Computed values

Task: estimate the r²SCAN+rVV10 result for Cs2AuInCl6 (I4/mmm).
Answer: density 4.41 g/cm³, energy above competing phases 79 meV/atom and cohesive energy 3.20 eV/atom

In the lab, MnFe2O4 (jacobsite, Fd-3m) shows a saturation magnetisation of 0.503 T. In the lab, MnFe2O4 (spinel, Fd-3m) shows an ordered moment of 4.6 μB (for Mn, 4.2 K, tetrahedral A site, neutron diffraction).
Task: estimate the r²SCAN+U result for Mn ferrite (Cmcm).
Answer: largest atomic moment 4.13 μB, magnetisation 0.00 T and lead of parallel spins over the best other order -140 meV per magnetic atom

Q: What does DFT (r2SCAN) give for ordered Sr₀.₅Ca₀.₅Ru₂As₂ (C2/m)?
A: The formation energy is -0.74 eV per atom.

Q: What does r²SCAN+rVV10 give for naquite (iron monosilicide)?
A: The volume is 10.8 Å³ per atom.

Task: estimate the DFT (PBEsol) result for HfMnFe (Imma).
Answer: formation energy -0.28 eV per atom

Task: estimate the r²SCAN0 result for elpasolite K₂LiScF₆ (Fm3̄m).
Answer: net magnetic moment 0.00 μB per atom

Q: What does r²SCAN+U give for lutetium chromite (R3c)?
A: The net magnetic moment is 0.00 μB per atom.

Task: estimate the an optimally tuned hybrid (PBE-based, with a spin-orbit correction) result for cubic BaF2 (Fm-3m).
Answer: calculated excess of the least direct gap over the band gap, by the optimally tuned hybrid 0.09 eV